Ti₂CN [I4₁/amd], Mo interstitial defect, atomically ordered alloy by r2SCAN (remark: not checked against measurements) => heat of solution of Mo from bulk molybdenum 9.97 eV
ZrN [Fm3̄m], Zn substitutional on N, rich limits from the elemental reference phases or the onset of spontaneous vacancy formation, neglecting secondary compound phases by r2SCAN (remark: not checked against measurements) => solution energy of Zn under Zr-rich conditions, relative to bulk Zn 3.16 eV, solution energy of Zn under N-rich conditions, relative to bulk Zn 5.38 eV
AuAl₂ [Fm3̄m], V_Al–C complex, C next to 4 Al and 1 Au, host Au displaced off the lattice sites, including the vacancy's formation, C taken from CH4 with release of H2, removed Al referred to the pure element by r2SCAN+rVV10 on rescaled r2SCAN geometries (remark: not checked against measurements) => dissolution energy neglecting zero-point vibrations 4.99 eV, solution energy with zero-point vibrational energy (ZPVE) evaluated at the r2SCAN level 4.41 eV
Cu [Fm3̄m], C bound to a monovacancy, vacancy creation plus C insertion beside 5 Cu, CH₄ dissociating to supply C and give off H₂ by PBEsol on rescaled r2SCAN geometries (remark: not checked against measurements) => dissolution energy neglecting zero-point vibrations 5.00 eV, solution energy with zero-point vibrational energy (ZPVE) evaluated at the r2SCAN level 4.44 eV
compacted amorphous SiO₂, one NH3 molecule, deepest energy well in a single cell, centered 2.12 Å from the closest atom of the undisturbed matrix, with a closest contact of 1.92 Å between N and Si by r2SCAN on r2SCAN+rVV10 geometries (remark: not checked against measurements; the glass is a bond-switching model) => E_sol (vs. free gas, < 0 if bound) -0.34 eV
Ag_i in amorphous Hf₄₁Si₁₁N₄₈, relaxed from the largest voids, site-averaged by PBEsol on r2SCAN geometries (remark: not checked against measurements; a learned potential made the glass) => heat of solution relative to bulk Ag 0.79 eV
TiSi₂ [Fddd], Mn substitutional on Ti by r2SCAN (remark: not checked against measurements) => dissolution energy of Mn with elemental bulk Mn and Ti as reference states 1.44 eV
amorphous SiO2 with one OH group to six Si (modelled as Si36O75H6), one Ar atom, at one cell's lowest site, centred 3.38 Å from the nearest atom of the undisturbed glass, closest contact Ar to O 3.40 Å by r2SCAN+rVV10 (remark: not checked against measurements; the glass is a bond-switching model) => E_sol (vs. free gas, < 0 if bound) -0.30 eV, zero-point vibrational energy (ZPVE) correction to the solution energy 0.01 eV
HfB₂ [P6/mmm], Ru substitutional on B, rich limits from the elemental reference phases or the onset of spontaneous vacancy formation, neglecting secondary compound phases by RPBE on r2SCAN geometries (remark: not checked against measurements; may not be converged with the cell's size) => solution energy of Ru under Hf-rich conditions, relative to bulk Ru 4.33 eV, solution energy of Ru under B-rich conditions, relative to bulk Ru 5.80 eV
TiN [Fm-3m], O trapped at a vacancy of Ti, O next to 3 Ti and 4 N, including the vacancy's formation, O taken from H2O with release of H2, removed Ti referred to the pure element by RPBE on rescaled r2SCAN geometries (remark: not checked against measurements) => dissolution energy neglecting zero-point vibrations 6.76 eV, solution energy with zero-point vibrational energy (ZPVE) evaluated at the r2SCAN level 6.57 eV
Na_i in amorphous Si₄O₅N₂, charge state +1, EF at midgap, averaged over the lowest-energy site of each cell by DD-PBE0 on r2SCAN geometries (remark: not checked against measurements; a learned potential made the glass) => solution energy relative to a free Na atom -2.66 eV
an extra Al atom in porous organosilicate glass (SiCOH) with two methyl groups to three Si, charge +1, Fermi level at mid-gap, mean over cells' lowest sites by PBEsol on r2SCAN geometries (remark: not checked against measurements; the glass is a bond-switching model) => heat of solution relative to bulk Al 0.95 eV, solution energy relative to a free Al atom -2.86 eV
NbN [P6̄m2], Co substitutional on N, rich limits from the elemental reference phases or the onset of spontaneous vacancy formation, neglecting secondary compound phases by optB86b-vdW on r2SCAN geometries (remark: not checked against measurements) => solution energy of Co under Nb-rich conditions, relative to bulk Co 4.71 eV, solution energy of Co under N-rich conditions, relative to bulk Co 7.38 eV
an extra Mg atom in organosilicate glass (SiCOH) with one methyl group to each Si, charge +1, Fermi level at mid-gap, mean over cells' lowest sites by r2SCAN (remark: not checked against measurements; the glass is a bond-switching model) => heat of solution relative to bulk Mg 1.04 eV, solution energy relative to a free Mg atom -0.67 eV
MoSi₂ [I4/mmm], Al substitutional on Mo by RPBE on r2SCAN geometries (remark: not checked against measurements; may not be converged with the cell's size) => dissolution energy of Al with elemental bulk Al and Mo as reference states 3.44 eV
RhAl [Pm3̄m], V_Rh–F complex, F coordination: 2 Al, incl. E_f(V_Rh) vs. elemental Rh, F source: F₂ gas by r2SCAN (remark: not checked against measurements) => dissolution energy neglecting zero-point vibrations 0.07 eV, heat of solution with zero-point correction 0.08 eV
CoSi₂ [Fm3̄m], Al interstitial defect by RPBE on r2SCAN geometries (remark: not checked against measurements) => heat of solution of Al from bulk aluminum 1.03 eV
MoN [Pnma], Ti on Mo's site by PBEsol on r2SCAN geometries (remark: not checked against measurements; the perfect host can distort, which makes this less sure) => dissolution energy of Ti with elemental bulk Ti and Mo as reference states -2.41 eV
interstitial Co atom in amorphous hydrogenated silicon carbonitride, a-SiCN:H, containing 39 at.% H, total cell charge 0, mean over cells of the lowest-energy site by PBEsol on r2SCAN geometries (remark: not checked against measurements; the glass is a bond-switching model; this method may prefer other sites) => heat of solution relative to bulk Co 2.33 eV, solution energy relative to a free Co atom -3.49 eV
hydrogenated a-C containing 36 atom % H (C₉₆H₅₄ supercell), one CH4 molecule, lowest-energy site in one cell, centered 2.79 Å from the nearest atom of the pristine glass, shortest H–H contact 2.20 Å by r2SCAN on r2SCAN+rVV10 geometries (remark: not checked against measurements; the glass is a bond-switching model) => E_sol (vs. free gas, < 0 if bound) -0.09 eV
TaC [Fm3̄m], Au interstitial defect by RPBE on r2SCAN geometries (remark: not checked against measurements; it pushes an atom of C off its site) => heat of solution of Au from bulk gold 9.97 eV
TiC [Fm-3m], Si on C's site by PBEsol on r2SCAN geometries (remark: not checked against measurements) => Si impurity formation energy, referenced to bulk Si and diamond 3.12 eV
one additional Al atom in normal-density a-SiO₂ (bond-switching model), charge state +1, EF at midgap, averaged over the lowest-energy site of each cell by r2SCAN+rVV10 on r2SCAN geometries (remark: not checked against measurements; the glass is a bond-switching model) => heat of solution relative to bulk Al 0.95 eV, solution energy relative to a free Al atom -2.79 eV
Al₃Sc [Pm3̄m], V_Al–S complex, relative to the vacancy-free host, S adjacent to 8 Al and 4 Sc, H₂S as S source and H₂ as by-product, pure Al as reservoir for the removed Al by PBEsol on rescaled r2SCAN geometries (remark: not checked against measurements) => dissolution energy neglecting zero-point vibrations 0.66 eV, solution energy with zero-point vibrational energy (ZPVE) evaluated at the r2SCAN level 0.56 eV
Ta_i in amorphous Cu₅₀Ta₅₀, relaxed from the largest voids, site-averaged by r2SCAN (remark: not checked against measurements; a learned potential made the glass) => heat of solution relative to bulk Ta 0.88 eV
an extra Sc atom in hydrogenated amorphous silicon carbonitride (SiCN:H) with 39% H, charge +1, Fermi level at mid-gap, mean over cells' lowest sites by HSE06 on r2SCAN geometries (remark: not checked against measurements; the glass is a bond-switching model) => solution energy relative to a free Sc atom -4.44 eV
TaSi₂ [P6₂22], Mo substitutional on Ta by PBEsol on r2SCAN geometries (remark: not checked against measurements) => dissolution energy of Mo with elemental bulk Mo and Ta as reference states 0.17 eV
interstitial In in amorphous SiBCN containing 8% H, charge state +3, EF at midgap, averaged over the lowest-energy site of each cell by DD-PBE0 on r2SCAN geometries (remark: not checked against measurements; the glass is a bond-switching model; the guest binds to a flaw of the glass in some cells; the glass settled further in some cells) => solution energy relative to a free In atom -0.21 eV
CuAl₂ [I4/mcm], Rh substitutional on Cu by PBEsol on r2SCAN geometries (remark: not checked against measurements) => dissolution energy of Rh with elemental bulk Rh and Cu as reference states -1.53 eV
TiAl₃ [I4/mmm], V_Al–F complex, most favorable of the nonequivalent Al sites, F surrounded by 2 Ti and 2 Al, counting the cost of creating the vacancy, F supplied by HF with H₂ evolution, Al chemical potential from its elemental phase by RPBE on rescaled r2SCAN geometries (remark: not checked against measurements) => dissolution energy neglecting zero-point vibrations 2.29 eV, solution energy with zero-point vibrational energy (ZPVE) evaluated at the r2SCAN level 2.22 eV
interstitial Mo atom in amorphous hydrogenated silicon carbonitride, a-SiCN:H, containing 39 at.% H, charge state +1, EF at midgap, averaged over the lowest-energy site of each cell by r2SCAN (remark: not checked against measurements; the glass is a bond-switching model; the glass settled further in some cells) => heat of solution relative to bulk Mo 3.72 eV, solution energy relative to a free Mo atom -1.90 eV
interstitial K in a-SiN:H with 20 at.% H, charge state +1, EF at midgap, averaged over the lowest-energy site of each cell by r2SCAN+rVV10 on r2SCAN geometries (remark: not checked against measurements; the glass is a bond-switching model; the guest binds to a flaw of the glass in some cells) => heat of solution relative to bulk K -1.44 eV, solution energy relative to a free K atom -2.36 eV